Within r2SCAN meta-GGA, AlVO4 in C2/m is found to have a static relative permittivity of 10.
Within DFT (PBEsol), rhombohedral LaZnAuAg in No. 160 is found to have a resistivity ρ at 300 K of 49 uOhm cm.
tetragonal TiRh4Zn2Mg in No. 123 was studied in PET-OMat-S (machine-learned potential), where its frequency of the lowest Γ-point optical mode (negative values denote imaginary frequencies) equals 96.15 1/cm.
Within DFT (PBEsol), orthorhombic Ag2TiS3 in No. 36 (remark: without LO-TO splitting) is found to have a highest phonon wavenumber at q = 0 (without LO–TO splitting) of 429 1/cm.
SrAl2P2 in P63/mmc was studied in optPBE-vdW, where its frequency of the lowest Γ-point optical mode (negative values denote imaginary frequencies) equals 54.61 1/cm.
cubic SiGe2P4 in No. 227 was studied in r2SCAN meta-GGA, where its V/N equals 18 A^3/atom.
Within r2SCAN meta-GGA, trigonal Mg3Cd5S5Te3 in No. 156 is found to have a mass density of 4.374 g/cm³, a mean nearest-neighbour distance of 2.587 Å, a unit-cell edge length a of 4.302 Å, a lattice constant c of 27.90 Å and a ⟨d⟩ from the Cd site to its 4 NNs of 2.659 Å.
Within DFT (PBEsol), cubic Y2PtCu in No. 225 is found to have a V/N of 20 A^3/atom.
Within vdW-DF3-opt1, orthorhombic AuAlSeS in No. 28 is found to have an average electron effective mass of 0.43 m_0.
monoclinic Sr2Cd4AlInSi2 in No. 5 (on the lattice of Sr2Zn4AlInSi2) was studied in HSE06 hybrid DFT, where its calculated E_gap equals 0.0 eV.
tetragonal Pb2SnSiAs4 in No. 82 was studied in r2SCAN meta-GGA (remark: without LO-TO splitting), where its highest phonon wavenumber at q = 0 (without LO–TO splitting) equals 382 1/cm.
B19 MoRh in No. 51 (+2.4% uniaxial strain along [010]) was studied in HISS (remark: without LO-TO splitting), where its highest phonon wavenumber at q = 0 (without LO–TO splitting) equals 228 1/cm.
tetragonal Ti2NiAu in No. 99 was studied in r2SCAN meta-GGA, where its V/N equals 15 A^3/atom.
orthorhombic PtGe2 in No. 58 (-1% biaxial strain in the (001) plane) was studied in r2SCAN meta-GGA, where its frequency of the lowest Γ-point optical mode (negative values denote imaginary frequencies) equals 80.59 1/cm.
Within MACE-MPA-0 (machine-learned potential), cubic Mn2CoSn in No. 216 (-1.2% uniaxial strain along [111]) is found to have an elastic strain energy of 1.574 meV atom⁻¹ and a uniaxial stress (tension positive) of -3.112 GPa.
cubic La2RuPd in No. 225 was studied in vdW-DF, where its calculated E_gap equals 0.0 eV.
Within DFT (PBEsol), rhombohedral Hf2Mn3Fe in No. 166 (+2% uniaxial strain along [0001]) (remark: without LO-TO splitting) is found to have a highest phonon wavenumber at q = 0 (without LO–TO splitting) of 332 1/cm.
Within HSE06 hybrid DFT, monoclinic TiW2NbC2 in No. 6 is found to have a calculated E_gap of 0.0 eV.
Within revTPSS, trigonal Ti3MoSi2 in No. 164 (on the lattice of Ti3MoAl2) is found to have a D(E) averaged from about 0.2 eV below to about 0.2 eV above EF of 0.800 states/eV per atom.
Within PET-OMat-S (machine-learned potential), Au2MgZnAs2 in P-4m2 (remark: doubtful: it relaxed to a cell whose proportions differ from the given one's by over 8%; without LO-TO splitting) is found to have a highest phonon wavenumber at q = 0 (without LO–TO splitting) of 204 1/cm.
Within HISS, Ta2CrMn in P4/mmm (remark: without LO-TO splitting) is found to have a highest phonon wavenumber at q = 0 (without LO–TO splitting) of 355 1/cm.
BaAgBiSeS2 in Pm was studied in MACE-MPA-0+D3(BJ) (machine-learned potential), where its modulus of rigidity (Hill average) equals 19.70 GPa, its Hill Young's modulus EH equals 51.25 GPa, its highest Γ-point phonon frequency of the simulation cell equals 243.2 1/cm, its mixing enthalpy with respect to P21/m BaAgBiSe3 and P21/m BaAgBiS3 equals 12.31 meV atom⁻¹, its isotropic Poisson ratio (VRH) equals 0.301 and its longitudinal wave velocity of the polycrystalline aggregate equals 3.350 km/s.
Within DFT (PBEsol), tetragonal Ca2CdSnN in No. 123 is found to have a D(E) averaged from about 0.2 eV below to about 0.2 eV above EF of 0.536 states/eV per atom, a modulus of rigidity (Hill average) of 35.78 GPa, a Hill Young's modulus EH of 90.36 GPa, a C11 of 118.6 GPa, a C12 of 25.13 GPa and a C13 of 48.88 GPa.
Rb3NaCuI5 in Imm2 was studied in DFT (PBEsol), where its average electron effective mass equals 0.28 m_0.
Within DFT (PBEsol), Ba2O in P4/nmm is found to have a frequency of the lowest Γ-point optical mode (negative values denote imaginary frequencies) of 49.19 1/cm.
SrLaAgSe3 in Cmcm was studied in DFT-LDA (remark: doubtful: it includes the strain energy of another functional's geometry), where its heat of formation equals -1.6 eV per atom.
Within r2SCAN meta-GGA, orthorhombic RbNa2H3 in No. 71 is found to have a unit-cell edge length a of 3.874 Å, a unit cell dimension b of 4.753 Å, a lattice constant c of 11.95 Å, a mass density of 2.029 g/cm³ and a mean nearest-neighbour distance of 2.412 Å.
cubic Pt2CuAl in No. 225 was studied in GAM (remark: without LO-TO splitting), where its highest phonon wavenumber at q = 0 (without LO–TO splitting) equals 299 1/cm.
orthorhombic Hf2Mo in No. 63 was studied in HSE06 hybrid DFT (remark: without LO-TO splitting), where its highest phonon wavenumber at q = 0 (without LO–TO splitting) equals 209 1/cm.
AlB2N3 in Cmc21 (at 4 GPa) was studied in r2SCAN+D3(BJ), where its calculated direct band gap equals 5.229 eV.
Within PET-OMAD-S (machine-learned potential), orthorhombic ordered HgS0.2Te0.8 in No. 44 is found to have a heat of formation of -0.1 eV per atom.
Within r2SCAN meta-GGA, monoclinic Ga4Al2N4SbP in No. 8 is found to have a P–neighbour distance averaged over the 4 closest atoms of 2.347 Å and a Sb–neighbour distance averaged over the 4 closest atoms of 2.512 Å.